Calculated properties

* CoNi2AuN (space group P4/mmm): r2SCAN elastic stiffness constant C11 330 GPa, elastic stiffness constant C12 152 GPa, elastic stiffness constant C13 147 GPa, elastic stiffness constant C33 394 GPa, elastic stiffness constant C44 73.1 GPa, elastic stiffness constant C66 48.9 GPa
* stenonite (Sr2AlCO3F5): r2SCAN elastic stiffness constant C11 117 GPa, elastic stiffness constant C12 61.0 GPa, elastic stiffness constant C13 45.3 GPa, elastic stiffness constant C22 89.4 GPa, elastic stiffness constant C23 22.7 GPa, elastic stiffness constant C33 163 GPa